At the AM05 level, rhombohedral Sr<sub>2</sub>Pd<sub>3</sub>Pt in #166 shows a D(E) averaged from about 0.4 eV below to about 0.4 eV above E<sub>F</sub> of 0.497 states/eV per atom.